1. Al_Ge at the GaAs/Ge(001) heterointerface, 1.55×10¹⁴ per cm²: HSE06 hybrid DFT interface segregation energy E_seg with respect to bulk Ge -0.72 eV
2. cubic HoTl(110) on a tetragonal BaTiO3(100) substrate: r2SCAN+rVV10 (remark: this method failed a lab check: work of separation) work of separation per unit area 2.83 J/m^2
3. P4/mmm NbIr(101) on P63/mmc C(0001): r2SCAN+rVV10 work of separation per unit area 0.82 J/m^2, shortest interatomic distance across the interface 2.35 angstrom, contact potential difference V_CPD 0.13 eV
4. amorphous Ti0.7Hf0.3O2 on 4H-SiC: r2SCAN with hybrid band edges (remark: a learned potential made the glass; this method failed a lab check: barrier for electrons) barrier height for electrons going from 4H-SiC to Ti0.7Hf0.3O2 -0.222 eV
5. cubic LaPb3(110)/orthorhombic Ca3AsN(100) stack: r2SCAN+rVV10 with HSE06 band edges (remark: this method failed a lab check: a barrier's change between two metals on one substrate) electron injection barrier 0.96 eV, hole injection barrier 0.67 eV
6. crystalline Ru3W gate electrode on Al2O3, interfacial oxygen 7 nm⁻²: r2SCAN meta-GGA (remark: a learned potential made the glass; this method failed its lab check) gate electrode EWF 5.631 eV
7. Si_Ga at the Pt(001)/GaAs(001) interface, 1.56×10¹⁴ per cm²: HSE06 hybrid DFT (remark: a coarse k-mesh; a lone dopant may differ; an idealized interface; the same calculation in r2SCAN failed its lab check on Si and Ge) ΔSBH for electrons (doped − undoped) -0.06 eV
8. SrVO3/diamond(100): r2SCAN with HSE06 band edges (remark: this method failed its lab check) electron injection barrier 4.14 eV, hole injection barrier 1.15 eV